First-principles data

compound  system  theory  remark  result
methylated a-SiO₂ slab modeling SiOCH, bearing 2.8 Si-CH₃ groups and 1.4 OH groups per nm²  reaction O-H* + PCl3 → O-PCl2* + HCl, lateral cell area: 1.45 nm²  ωB97M-V//r2SCAN+rVV10  r2SCAN+rVV10 missed its lab check on barriers; one patch of a glass that a learned potential made; the slab may have a lower form  activation barrier (from the adsorbed state) 1.59 eV; transition-state energy (relative to the separated reactants) 1.01 eV
stepped Si(001)-(2×1) with rebonded SB steps, H-terminated except at the reaction site  reaction GeH3* + H* → GeH2* + H2(g) (elimination from an adsorbed fragment; the group's H leaves with the other site's H, and its Ge atom bonds to that site) at two neighbouring rebonded atoms at a step's foot (Si-GeH3 and Si-H), 4.73 nm² slab cell  RPBE//r2SCAN+rVV10  not checked against measurements  activation barrier 2.64 eV; reverse barrier (from the adsorbed products) 1.74 eV